Relaxed structures from a DFT study of these cases:
- aminated monoclinic HfO2(001), with 3.8 bridging NH2 and 3.8 bridging OH per nm², after replacing 0.9 NH2 per nm² by Br
- aminated monoclinic HfO2(001), with 3.8 bridging NH2 and 3.8 bridging OH per nm², after replacing 1.9 NH2 per nm² by Br
- aminated monoclinic HfO2(001), with 3.8 bridging NH2 and 3.8 bridging OH per nm², after replacing 2.8 NH2 per nm² by Br
- aminated monoclinic HfO2(001), with 3.8 bridging NH2 and 3.8 bridging OH per nm², after replacing 3.8 NH2 per nm² by Br

They can include metastable forms and reference structures, such as a clean host or a free molecule. Learned potentials proposed many of the starting structures, and made any amorphous part.

The surface at one coverage (BrH22Hf32N7O64), relaxed in r2SCAN+rVV10 with the first 40 atoms held:
126
Lattice="10.179 0 0 0 10.3684 0 0 0 32" pbc="T T F"
H 9.373 1.047 2
H 4.284 1.05 2.001
H 4.287 6.232 2
H 9.374 6.232 2.001
H 3.098 2.048 2.49
H 8.188 2.046 2.488
H 3.101 7.231 2.486
H 8.187 7.23 2.488
N 3.767 1.36 2.815
N 8.857 1.359 2.814
N 3.769 6.543 2.813
N 8.856 6.543 2.814
O 4.429 3.962 3.258
O 9.518 3.962 3.258
O 4.428 9.146 3.258
O 9.518 9.146 3.258
H 0.518 0.019 3.366
H 5.608 0.019 3.366
H 0.519 5.203 3.366
H 5.607 5.203 3.37
O 1.145 0.739 3.639
O 6.234 0.739 3.64
O 1.146 5.925 3.638
O 6.234 5.923 3.642
Hf 2.993 4.974 4.156
Hf 8.082 4.974 4.157
Hf 2.992 10.159 4.157
Hf 8.082 10.158 4.157
Hf 5.071 2.413 4.383
Hf 10.161 2.412 4.382
Hf 5.071 7.597 4.383
Hf 10.16 7.596 4.383
O 1.775 3.385 4.637
O 6.864 3.384 4.637
O 1.775 8.568 4.637
O 6.864 8.569 4.637
O 3.574 1.24 5.471
O 8.664 1.239 5.471
O 3.574 6.424 5.47
O 8.663 6.423 5.471
O 4.038 3.894 5.776
O 9.126 3.89 5.782
O 4.035 9.075 5.788
O 9.131 9.079 5.778
O 0.789 1.689 6.308
O 5.87 1.7 6.325
O 0.79 6.869 6.308
O 5.871 6.883 6.325
Hf 2.458 2.784 6.653
Hf 7.552 2.776 6.662
Hf 2.451 7.972 6.664
Hf 7.549 7.968 6.654
Hf 4.713 0.219 7.107
Hf 9.797 0.232 7.104
Hf 4.708 5.406 7.101
Hf 9.792 5.41 7.102
O 6.431 4.317 7.347
O 6.44 9.515 7.337
O 1.311 4.291 7.371
O 1.327 9.498 7.364
O 3.134 1.343 8.048
O 8.224 6.532 8.049
O 8.234 1.349 8.059
O 3.136 6.533 8.054
O 3.608 3.85 8.343
O 8.722 3.861 8.378
O 3.614 9.046 8.389
O 8.723 9.048 8.353
O 0.384 6.109 8.945
O 0.388 0.93 8.968
O 5.451 0.866 8.985
O 5.433 6.039 8.983
Hf 7.14 4.939 9.286
Hf 2.07 4.978 9.281
Hf 7.16 10.143 9.284
Hf 2.076 10.18 9.299
Hf 4.243 2.354 9.697
Hf 9.388 2.393 9.739
Hf 4.262 7.538 9.72
Hf 9.352 7.559 9.685
O 6.003 8.612 9.922
O 5.976 3.435 9.965
O 0.899 8.679 10.005
O 0.883 3.545 10.082
O 2.793 1.195 10.647
O 7.85 1.242 10.628
O 7.829 6.422 10.606
O 2.749 6.382 10.661
O 3.227 3.884 10.964
O 8.249 3.929 11.026
O 8.309 9.115 11.003
O 3.223 9.056 11.083
O 0.03 1.693 11.63
O 5.055 1.665 11.623
O 10.175 6.829 11.559
O 5.088 6.853 11.599
Hf 6.693 2.769 11.903
Hf 6.714 7.965 11.871
Hf 1.505 8.065 11.908
Hf 1.573 2.985 12.032
Hf 3.961 5.297 12.248
Hf 4.017 0.121 12.293
Hf 8.96 0.286 12.291
Hf 8.9 5.461 12.289
O 5.764 9.544 12.593
O 0.338 4.331 12.737
O 5.652 4.299 12.689
O 0.468 9.487 12.714
O 2.527 1.408 13.16
O 7.811 1.723 13.188
O 2.709 6.865 13.203
O 7.813 6.933 13.19
N 2.866 4.098 13.683
H 3.017 7.325 14
H 2.325 1.181 14.074
H 3.418 3.437 14.216
H 8.245 3.374 14.211
N 8.171 4.398 14.241
H 8.3 8.545 14.153
N 8.316 9.57 14.249
H 2.221 4.571 14.302
H 7.203 4.654 14.418
H 7.39 9.885 14.527
Br 3.563 9.514 14.808
H 8.741 4.742 15.006
H 8.976 9.801 14.984

The surface at one coverage (BrH22Hf32N7O64), relaxed in r2SCAN+rVV10 with the first 40 atoms held:
126
Lattice="10.179 0 0 0 10.3684 0 0 0 32" pbc="T T F"
H 9.373 1.047 2
H 4.284 1.05 2.001
H 4.287 6.232 2
H 9.374 6.232 2.001
H 3.098 2.048 2.49
H 8.188 2.046 2.488
H 3.101 7.231 2.486
H 8.187 7.23 2.488
N 3.767 1.36 2.815
N 8.857 1.359 2.814
N 3.769 6.543 2.813
N 8.856 6.543 2.814
O 4.429 3.962 3.258
O 9.518 3.962 3.258
O 4.428 9.146 3.258
O 9.518 9.146 3.258
H 0.518 0.019 3.366
H 5.608 0.019 3.366
H 0.519 5.203 3.366
H 5.607 5.203 3.37
O 1.145 0.739 3.639
O 6.234 0.739 3.64
O 1.146 5.925 3.638
O 6.234 5.923 3.642
Hf 2.993 4.974 4.156
Hf 8.082 4.974 4.157
Hf 2.992 10.159 4.157
Hf 8.082 10.158 4.157
Hf 5.071 2.413 4.383
Hf 10.161 2.412 4.382
Hf 5.071 7.597 4.383
Hf 10.16 7.596 4.383
O 1.775 3.385 4.637
O 6.864 3.384 4.637
O 1.775 8.568 4.637
O 6.864 8.569 4.637
O 3.574 1.24 5.471
O 8.664 1.239 5.471
O 3.574 6.424 5.47
O 8.663 6.423 5.471
O 4.036 3.895 5.789
O 9.124 3.896 5.786
O 4.039 9.076 5.769
O 9.127 9.074 5.774
O 0.789 1.69 6.314
O 5.879 1.683 6.31
O 0.785 6.871 6.314
O 5.878 6.864 6.317
Hf 2.456 2.784 6.663
Hf 7.542 2.782 6.654
Hf 2.466 7.956 6.655
Hf 7.557 7.951 6.659
Hf 4.701 0.224 7.098
Hf 9.8 0.223 7.099
Hf 4.706 5.412 7.117
Hf 9.796 5.414 7.112
O 1.326 4.305 7.366
O 6.405 4.29 7.382
O 1.325 9.483 7.36
O 6.409 9.478 7.361
O 8.211 1.339 8.049
O 3.145 6.52 8.046
O 3.116 1.332 8.064
O 8.233 6.518 8.055
O 3.633 9.035 8.32
O 8.72 9.037 8.335
O 3.597 3.832 8.385
O 8.684 3.845 8.372
O 0.338 0.888 8.974
O 5.427 0.885 8.971
O 0.403 6.103 8.965
O 5.489 6.099 8.977
Hf 7.141 4.944 9.295
Hf 2.075 4.962 9.285
Hf 2.069 10.135 9.279
Hf 7.147 10.135 9.26
Hf 9.295 2.346 9.706
Hf 4.335 7.63 9.71
Hf 9.437 7.613 9.71
Hf 4.194 2.311 9.75
O 0.771 3.53 9.98
O 5.855 3.506 10.009
O 0.963 8.658 10.017
O 6.061 8.663 10.041
O 7.665 1.272 10.614
O 2.862 6.413 10.598
O 7.92 6.42 10.611
O 2.555 1.264 10.651
O 3.357 9.11 10.939
O 8.194 3.909 11.049
O 8.428 9.114 10.979
O 3.106 3.915 11.057
O 10.026 1.619 11.624
O 0.057 6.909 11.645
O 4.901 1.588 11.655
O 5.161 6.912 11.667
Hf 6.462 2.84 11.916
Hf 1.406 2.893 11.896
Hf 6.927 7.806 11.879
Hf 1.836 7.856 11.891
Hf 8.55 0.416 12.328
Hf 3.94 5.404 12.291
Hf 9.032 5.394 12.283
Hf 3.31 0.361 12.463
O 0.517 4.371 12.798
O 5.624 4.359 12.793
O 1.728 9.547 12.894
O 6.945 9.537 12.998
O 7.578 1.832 13.239
O 2.787 6.727 13.19
O 7.904 6.753 13.207
O 2.396 1.881 13.269
H 6.294 9.82 13.678
H 0.496 9.937 13.913
H 3.249 3.314 14.231
H 8.287 3.32 14.203
N 8.321 4.343 14.242
N 9.691 10.146 14.211
N 3.285 4.336 14.26
H 7.385 4.685 14.437
H 2.361 4.684 14.496
H 9.296 9.305 14.622
Br 4.496 10.11 14.739
H 9.707 0.489 14.934
H 3.931 4.625 14.987
H 8.936 4.634 14.994

The surface at one coverage (BrH22Hf32N7O64), relaxed in r2SCAN+rVV10 with the first 40 atoms held:
126
Lattice="10.179 0 0 0 10.3684 0 0 0 32" pbc="T T F"
H 9.373 1.047 2
H 4.284 1.05 2.001
H 4.287 6.232 2
H 9.374 6.232 2.001
H 3.098 2.048 2.49
H 8.188 2.046 2.488
H 3.101 7.231 2.486
H 8.187 7.23 2.488
N 3.767 1.36 2.815
N 8.857 1.359 2.814
N 3.769 6.543 2.813
N 8.856 6.543 2.814
O 4.429 3.962 3.258
O 9.518 3.962 3.258
O 4.428 9.146 3.258
O 9.518 9.146 3.258
H 0.518 0.019 3.366
H 5.608 0.019 3.366
H 0.519 5.203 3.366
H 5.607 5.203 3.37
O 1.145 0.739 3.639
O 6.234 0.739 3.64
O 1.146 5.925 3.638
O 6.234 5.923 3.642
Hf 2.993 4.974 4.156
Hf 8.082 4.974 4.157
Hf 2.992 10.159 4.157
Hf 8.082 10.158 4.157
Hf 5.071 2.413 4.383
Hf 10.161 2.412 4.382
Hf 5.071 7.597 4.383
Hf 10.16 7.596 4.383
O 1.775 3.385 4.637
O 6.864 3.384 4.637
O 1.775 8.568 4.637
O 6.864 8.569 4.637
O 3.574 1.24 5.471
O 8.664 1.239 5.471
O 3.574 6.424 5.47
O 8.663 6.423 5.471
O 4.034 3.897 5.787
O 9.126 3.894 5.789
O 4.037 9.075 5.774
O 9.129 9.076 5.769
O 0.789 1.685 6.31
O 5.878 1.69 6.315
O 0.789 6.863 6.317
O 5.874 6.872 6.315
Hf 2.453 2.782 6.654
Hf 7.546 2.784 6.664
Hf 2.468 7.951 6.659
Hf 7.556 7.957 6.655
Hf 4.711 0.223 7.099
Hf 9.79 0.225 7.097
Hf 4.707 5.415 7.112
Hf 9.795 5.411 7.117
O 1.316 4.289 7.383
O 6.415 4.304 7.366
O 1.321 9.481 7.357
O 6.415 9.484 7.36
O 3.122 1.339 8.049
O 8.235 6.52 8.047
O 8.206 1.332 8.064
O 3.144 6.518 8.055
O 3.631 9.036 8.333
O 8.722 9.035 8.318
O 3.595 3.844 8.373
O 8.687 3.832 8.386
O 0.337 0.884 8.971
O 5.427 0.888 8.975
O 0.399 6.096 8.977
O 5.492 6.101 8.967
Hf 2.052 4.944 9.296
Hf 7.164 4.96 9.287
Hf 2.057 10.135 9.257
Hf 7.159 10.137 9.279
Hf 4.204 2.345 9.707
Hf 4.348 7.614 9.709
Hf 9.421 7.628 9.706
Hf 9.285 2.311 9.753
O 0.766 3.507 10.014
O 5.86 3.527 9.98
O 0.974 8.655 10.027
O 6.054 8.658 10.015
O 2.573 1.272 10.612
O 2.832 6.419 10.612
O 7.95 6.412 10.598
O 7.645 1.264 10.653
O 8.449 9.11 10.938
O 3.337 9.114 10.974
O 3.107 3.91 11.053
O 8.193 3.915 11.058
O 4.936 1.613 11.627
O 5.149 6.913 11.646
O 9.992 1.592 11.658
O 0.071 6.909 11.662
Hf 1.375 2.841 11.92
Hf 6.493 2.892 11.898
Hf 1.83 7.811 11.87
Hf 6.93 7.859 11.889
Hf 3.457 0.414 12.324
Hf 3.941 5.402 12.285
Hf 9.03 5.402 12.29
Hf 8.399 0.364 12.468
O 0.536 4.361 12.795
O 5.602 4.374 12.797
O 6.82 9.549 12.895
O 1.802 9.564 12.945
O 2.501 1.835 13.244
O 7.879 6.729 13.189
O 2.828 6.784 13.208
O 7.491 1.889 13.267
H 1.163 9.843 13.637
H 5.529 9.81 13.919
H 3.183 3.335 14.197
N 3.231 4.358 14.245
N 4.517 9.918 14.165
H 8.379 3.322 14.259
N 8.363 4.344 14.26
H 4.144 8.995 14.377
H 7.413 4.648 14.452
H 2.303 4.711 14.457
Br 9.581 10.126 14.753
H 4.423 0.114 15.003
H 3.86 4.628 14.993
H 8.961 4.691 15.002

The surface at one coverage (Br2H20Hf32N6O64), relaxed in r2SCAN+rVV10 with the first 40 atoms held:
124
Lattice="10.179 0 0 0 10.3684 0 0 0 32" pbc="T T F"
H 9.373 1.047 2
H 4.284 1.05 2.001
H 4.287 6.232 2
H 9.374 6.232 2.001
H 3.098 2.048 2.49
H 8.188 2.046 2.488
H 3.101 7.231 2.486
H 8.187 7.23 2.488
N 3.767 1.36 2.815
N 8.857 1.359 2.814
N 3.769 6.543 2.813
N 8.856 6.543 2.814
O 4.429 3.962 3.258
O 9.518 3.962 3.258
O 4.428 9.146 3.258
O 9.518 9.146 3.258
H 0.518 0.019 3.366
H 5.608 0.019 3.366
H 0.519 5.203 3.366
H 5.607 5.203 3.37
O 1.145 0.739 3.639
O 6.234 0.739 3.64
O 1.146 5.925 3.638
O 6.234 5.923 3.642
Hf 2.993 4.974 4.156
Hf 8.082 4.974 4.157
Hf 2.992 10.159 4.157
Hf 8.082 10.158 4.157
Hf 5.071 2.413 4.383
Hf 10.161 2.412 4.382
Hf 5.071 7.597 4.383
Hf 10.16 7.596 4.383
O 1.775 3.385 4.637
O 6.864 3.384 4.637
O 1.775 8.568 4.637
O 6.864 8.569 4.637
O 3.574 1.24 5.471
O 8.664 1.239 5.471
O 3.574 6.424 5.47
O 8.663 6.423 5.471
O 4.04 3.892 5.776
O 9.126 3.892 5.786
O 4.039 9.076 5.776
O 9.126 9.076 5.786
O 0.78 1.701 6.327
O 5.876 1.696 6.313
O 0.779 6.885 6.327
O 5.875 6.881 6.313
Hf 2.461 2.782 6.654
Hf 7.544 2.788 6.661
Hf 2.46 7.965 6.654
Hf 7.544 7.972 6.661
Hf 4.71 0.225 7.097
Hf 9.798 0.222 7.105
Hf 4.71 5.409 7.097
Hf 9.797 5.406 7.105
O 1.346 4.329 7.335
O 1.346 9.513 7.335
O 6.427 4.321 7.353
O 6.427 9.505 7.353
O 3.141 1.348 8.05
O 8.226 1.35 8.057
O 3.141 6.532 8.05
O 8.226 6.535 8.058
O 3.632 3.861 8.352
O 8.705 3.86 8.385
O 3.632 9.045 8.352
O 8.705 9.044 8.385
O 0.348 0.854 8.99
O 5.471 0.907 8.955
O 0.348 6.038 8.99
O 5.47 6.091 8.955
Hf 2.058 4.943 9.28
Hf 7.169 4.997 9.296
Hf 2.058 10.127 9.28
Hf 7.169 10.181 9.296
Hf 4.269 2.373 9.688
Hf 9.347 2.355 9.72
Hf 9.347 7.539 9.719
Hf 4.269 7.558 9.688
O 0.923 3.407 9.927
O 0.923 8.591 9.926
O 6.003 3.485 9.991
O 6.003 8.668 9.991
O 2.754 1.222 10.612
O 2.754 6.407 10.612
O 7.86 1.208 10.663
O 7.86 6.392 10.663
O 3.22 3.911 11.002
O 3.22 9.096 11.002
O 8.324 3.895 11.082
O 8.324 9.079 11.082
O 5.102 1.652 11.56
O 10.172 1.668 11.61
O 5.102 6.836 11.56
O 10.172 6.852 11.61
Hf 1.638 2.767 11.881
Hf 6.614 2.9 11.913
Hf 1.637 7.951 11.88
Hf 6.615 8.084 11.913
Hf 9.116 0.14 12.319
Hf 3.856 0.263 12.285
Hf 9.117 5.324 12.32
Hf 3.856 5.447 12.285
O 0.689 4.366 12.577
O 0.688 9.55 12.577
O 5.558 4.327 12.688
O 5.558 9.511 12.687
O 7.756 1.649 13.164
O 2.756 1.729 13.175
O 7.757 6.833 13.164
O 2.755 6.913 13.175
H 7.819 1.786 14.116
H 7.821 6.972 14.116
H 3.221 3.353 14.175
H 3.221 8.533 14.17
N 3.237 4.378 14.253
N 3.239 9.558 14.252
H 2.32 4.697 14.555
H 2.323 9.876 14.558
Br 8.529 4.359 14.713
Br 8.528 9.542 14.712
H 3.917 4.621 14.966
H 3.921 9.796 14.965

The surface at one coverage (Br2H20Hf32N6O64), relaxed in r2SCAN+rVV10 with the first 40 atoms held:
124
Lattice="10.179 0 0 0 10.3684 0 0 0 32" pbc="T T F"
H 9.373 1.047 2
H 4.284 1.05 2.001
H 4.287 6.232 2
H 9.374 6.232 2.001
H 3.098 2.048 2.49
H 8.188 2.046 2.488
H 3.101 7.231 2.486
H 8.187 7.23 2.488
N 3.767 1.36 2.815
N 8.857 1.359 2.814
N 3.769 6.543 2.813
N 8.856 6.543 2.814
O 4.429 3.962 3.258
O 9.518 3.962 3.258
O 4.428 9.146 3.258
O 9.518 9.146 3.258
H 0.518 0.019 3.366
H 5.608 0.019 3.366
H 0.519 5.203 3.366
H 5.607 5.203 3.37
O 1.145 0.739 3.639
O 6.234 0.739 3.64
O 1.146 5.925 3.638
O 6.234 5.923 3.642
Hf 2.993 4.974 4.156
Hf 8.082 4.974 4.157
Hf 2.992 10.159 4.157
Hf 8.082 10.158 4.157
Hf 5.071 2.413 4.383
Hf 10.161 2.412 4.382
Hf 5.071 7.597 4.383
Hf 10.16 7.596 4.383
O 1.775 3.385 4.637
O 6.864 3.384 4.637
O 1.775 8.568 4.637
O 6.864 8.569 4.637
O 3.574 1.24 5.471
O 8.664 1.239 5.471
O 3.574 6.424 5.47
O 8.663 6.423 5.471
O 4.036 3.896 5.786
O 9.126 3.895 5.786
O 4.038 9.075 5.774
O 9.128 9.075 5.774
O 0.788 1.689 6.314
O 5.877 1.69 6.315
O 0.785 6.871 6.317
O 5.874 6.872 6.318
Hf 2.455 2.782 6.656
Hf 7.545 2.782 6.656
Hf 2.465 7.957 6.658
Hf 7.555 7.957 6.659
Hf 4.708 0.222 7.1
Hf 9.798 0.222 7.1
Hf 4.705 5.414 7.112
Hf 9.794 5.414 7.112
O 1.325 4.304 7.366
O 6.414 4.304 7.366
O 1.328 9.486 7.359
O 6.417 9.486 7.359
O 3.122 1.337 8.055
O 8.212 1.337 8.055
O 3.143 6.522 8.05
O 8.233 6.522 8.051
O 3.633 9.039 8.336
O 8.723 9.039 8.336
O 3.599 3.839 8.373
O 8.688 3.839 8.373
O 0.341 0.881 8.975
O 5.43 0.881 8.975
O 0.393 6.093 8.974
O 5.482 6.093 8.974
Hf 2.062 4.952 9.284
Hf 7.151 4.952 9.284
Hf 2.066 10.135 9.28
Hf 7.155 10.135 9.28
Hf 4.204 2.33 9.718
Hf 9.293 2.33 9.718
Hf 4.335 7.62 9.711
Hf 9.425 7.62 9.711
O 0.788 3.502 9.979
O 5.877 3.502 9.978
O 0.969 8.646 10.015
O 6.058 8.646 10.015
O 2.591 1.263 10.631
O 7.681 1.262 10.631
O 2.834 6.416 10.603
O 7.923 6.416 10.603
O 3.121 3.913 11.048
O 8.21 3.913 11.048
O 3.339 9.107 10.983
O 8.428 9.106 10.983
O 4.94 1.596 11.632
O 10.029 1.596 11.632
O 0.054 6.901 11.65
O 5.143 6.901 11.65
Hf 1.413 2.862 11.897
Hf 6.502 2.862 11.897
Hf 1.827 7.804 11.874
Hf 6.916 7.804 11.874
Hf 3.941 5.388 12.299
Hf 9.03 5.388 12.299
Hf 3.464 0.407 12.41
Hf 8.553 0.407 12.41
O 0.539 4.364 12.769
O 5.628 4.364 12.769
O 1.704 9.61 12.841
O 6.794 9.61 12.841
O 2.487 1.868 13.229
O 7.576 1.868 13.229
O 2.772 6.729 13.19
O 7.861 6.728 13.19
H 1.159 9.82 13.628
H 6.248 9.82 13.628
H 3.256 3.323 14.246
H 8.341 3.322 14.244
N 3.309 4.345 14.279
N 8.399 4.344 14.28
H 2.395 4.704 14.542
H 7.49 4.708 14.548
Br 4.421 9.99 14.716
Br 9.51 9.99 14.716
H 3.97 4.612 15.001
H 9.066 4.605 15

The surface at one coverage (Br2H20Hf32N6O64), relaxed in r2SCAN+rVV10 with the first 40 atoms held:
124
Lattice="10.179 0 0 0 10.3684 0 0 0 32" pbc="T T F"
H 9.373 1.047 2
H 4.284 1.05 2.001
H 4.287 6.232 2
H 9.374 6.232 2.001
H 3.098 2.048 2.49
H 8.188 2.046 2.488
H 3.101 7.231 2.486
H 8.187 7.23 2.488
N 3.767 1.36 2.815
N 8.857 1.359 2.814
N 3.769 6.543 2.813
N 8.856 6.543 2.814
O 4.429 3.962 3.258
O 9.518 3.962 3.258
O 4.428 9.146 3.258
O 9.518 9.146 3.258
H 0.518 0.019 3.366
H 5.608 0.019 3.366
H 0.519 5.203 3.366
H 5.607 5.203 3.37
O 1.145 0.739 3.639
O 6.234 0.739 3.64
O 1.146 5.925 3.638
O 6.234 5.923 3.642
Hf 2.993 4.974 4.156
Hf 8.082 4.974 4.157
Hf 2.992 10.159 4.157
Hf 8.082 10.158 4.157
Hf 5.071 2.413 4.383
Hf 10.161 2.412 4.382
Hf 5.071 7.597 4.383
Hf 10.16 7.596 4.383
O 1.775 3.385 4.637
O 6.864 3.384 4.637
O 1.775 8.568 4.637
O 6.864 8.569 4.637
O 3.574 1.24 5.471
O 8.664 1.239 5.471
O 3.574 6.424 5.47
O 8.663 6.423 5.471
O 4.036 3.895 5.786
O 9.125 3.895 5.786
O 4.038 9.075 5.774
O 9.128 9.075 5.773
O 0.788 1.689 6.314
O 5.877 1.69 6.314
O 0.785 6.871 6.317
O 5.874 6.872 6.318
Hf 2.455 2.782 6.656
Hf 7.545 2.782 6.656
Hf 2.465 7.956 6.658
Hf 7.555 7.957 6.658
Hf 4.708 0.222 7.101
Hf 9.798 0.222 7.1
Hf 4.705 5.414 7.112
Hf 9.794 5.413 7.112
O 1.325 4.304 7.366
O 6.414 4.304 7.366
O 1.328 9.486 7.359
O 6.417 9.486 7.359
O 3.122 1.337 8.056
O 8.212 1.337 8.055
O 3.143 6.522 8.05
O 8.233 6.522 8.051
O 3.633 9.039 8.335
O 8.723 9.039 8.335
O 3.599 3.839 8.373
O 8.688 3.839 8.373
O 0.341 0.881 8.975
O 5.43 0.881 8.976
O 0.393 6.094 8.973
O 5.482 6.093 8.974
Hf 2.062 4.952 9.283
Hf 7.151 4.952 9.284
Hf 2.066 10.136 9.28
Hf 7.155 10.136 9.28
Hf 4.204 2.33 9.719
Hf 9.293 2.33 9.719
Hf 4.336 7.62 9.711
Hf 9.425 7.62 9.711
O 0.787 3.503 9.98
O 5.877 3.503 9.98
O 0.969 8.646 10.015
O 6.059 8.646 10.014
O 2.591 1.263 10.631
O 7.68 1.263 10.631
O 2.834 6.416 10.603
O 7.924 6.416 10.603
O 3.12 3.913 11.049
O 8.209 3.913 11.049
O 3.339 9.107 10.983
O 8.428 9.107 10.983
O 4.94 1.596 11.633
O 10.029 1.596 11.633
O 0.055 6.901 11.649
O 5.144 6.9 11.649
Hf 1.413 2.862 11.898
Hf 6.502 2.862 11.898
Hf 1.827 7.804 11.873
Hf 6.916 7.804 11.873
Hf 3.941 5.388 12.298
Hf 9.03 5.388 12.299
Hf 3.464 0.407 12.411
Hf 8.553 0.407 12.411
O 0.536 4.362 12.773
O 5.626 4.362 12.772
O 1.704 9.61 12.84
O 6.793 9.61 12.84
O 2.487 1.867 13.229
O 7.576 1.867 13.229
O 2.773 6.73 13.19
O 7.863 6.73 13.19
H 1.159 9.82 13.628
H 6.248 9.82 13.628
H 3.284 3.327 14.265
H 8.37 3.327 14.263
N 3.294 4.35 14.277
N 8.384 4.349 14.277
H 2.357 4.673 14.503
H 7.45 4.677 14.507
Br 4.419 9.985 14.716
Br 9.509 9.985 14.715
H 3.917 4.663 15.014
H 9.011 4.658 15.013

The surface at one coverage (Br3H18Hf32N5O64), relaxed in r2SCAN+rVV10 with the first 40 atoms held:
122
Lattice="10.179 0 0 0 10.3684 0 0 0 32" pbc="T T F"
H 9.373 1.047 2
H 4.284 1.05 2.001
H 4.287 6.232 2
H 9.374 6.232 2.001
H 3.098 2.048 2.49
H 8.188 2.046 2.488
H 3.101 7.231 2.486
H 8.187 7.23 2.488
N 3.767 1.36 2.815
N 8.857 1.359 2.814
N 3.769 6.543 2.813
N 8.856 6.543 2.814
O 4.429 3.962 3.258
O 9.518 3.962 3.258
O 4.428 9.146 3.258
O 9.518 9.146 3.258
H 0.518 0.019 3.366
H 5.608 0.019 3.366
H 0.519 5.203 3.366
H 5.607 5.203 3.37
O 1.145 0.739 3.639
O 6.234 0.739 3.64
O 1.146 5.925 3.638
O 6.234 5.923 3.642
Hf 2.993 4.974 4.156
Hf 8.082 4.974 4.157
Hf 2.992 10.159 4.157
Hf 8.082 10.158 4.157
Hf 5.071 2.413 4.383
Hf 10.161 2.412 4.382
Hf 5.071 7.597 4.383
Hf 10.16 7.596 4.383
O 1.775 3.385 4.637
O 6.864 3.384 4.637
O 1.775 8.568 4.637
O 6.864 8.569 4.637
O 3.574 1.24 5.471
O 8.664 1.239 5.471
O 3.574 6.424 5.47
O 8.663 6.423 5.471
O 4.043 3.893 5.773
O 9.133 3.896 5.773
O 4.044 9.078 5.762
O 9.127 9.076 5.777
O 0.771 1.714 6.34
O 5.865 1.713 6.337
O 0.77 6.9 6.34
O 5.86 6.902 6.34
Hf 2.464 7.966 6.648
Hf 2.458 2.791 6.658
Hf 7.548 2.792 6.656
Hf 7.554 7.963 6.662
Hf 4.711 0.212 7.092
Hf 9.793 0.217 7.1
Hf 4.717 5.395 7.101
Hf 9.801 5.403 7.104
O 1.361 4.358 7.321
O 6.457 4.36 7.315
O 1.346 9.521 7.319
O 6.446 9.518 7.332
O 3.137 1.342 8.049
O 8.215 1.344 8.057
O 3.132 6.519 8.054
O 8.23 6.53 8.065
O 3.631 3.853 8.342
O 8.722 3.854 8.339
O 3.626 9.021 8.307
O 8.721 9.031 8.366
O 0.33 0.827 8.996
O 5.426 0.823 8.992
O 0.336 6.014 9.023
O 5.44 6.024 9.006
Hf 2.079 4.978 9.282
Hf 7.186 4.993 9.282
Hf 2.065 10.134 9.257
Hf 7.161 10.143 9.278
Hf 4.268 2.356 9.677
Hf 9.349 2.367 9.678
Hf 4.251 7.545 9.676
Hf 9.385 7.563 9.738
O 0.974 3.364 9.856
O 6.051 3.392 9.855
O 0.97 8.576 9.931
O 6.019 8.592 9.936
O 2.735 1.21 10.635
O 7.822 1.226 10.647
O 2.767 6.407 10.647
O 7.858 6.422 10.664
O 3.251 9.096 10.893
O 3.255 3.895 10.984
O 8.344 3.929 10.981
O 8.282 9.11 11.012
O 5.049 1.732 11.587
O 10.11 1.755 11.589
O 5.01 6.934 11.64
O 10.151 6.969 11.681
Hf 1.579 2.822 11.806
Hf 6.665 2.854 11.801
Hf 1.663 8.101 11.948
Hf 6.647 8.052 11.884
Hf 3.906 0.151 12.221
Hf 9.009 0.208 12.268
Hf 3.98 5.334 12.256
Hf 9.095 5.384 12.274
O 0.667 4.413 12.404
O 0.544 9.655 12.389
O 5.753 4.428 12.451
O 5.614 9.563 12.574
O 2.68 1.666 13.191
O 7.783 1.778 13.183
O 2.507 6.578 13.169
O 7.645 6.747 13.162
N 2.864 9.239 13.62
H 2.959 2.137 13.995
H 7.927 2.063 14.094
H 2.275 6.353 14.076
H 7.666 6.806 14.124
H 3.436 8.617 14.18
H 2.19 9.689 14.228
Br 8.378 9.466 14.551
Br 3.594 4.274 14.687
Br 8.778 4.464 14.723
